Simulation summary

[DFT-r2SCAN] Ti3SbH3 (Pm-3n, no. 223), element: H: energy above the convex hull with all hydrogen removed = -35 meV atom⁻¹
[DFT-PBE] LaNiSiH (I41md), element: H: energy above the convex hull with all hydrogen removed = -28 meV atom⁻¹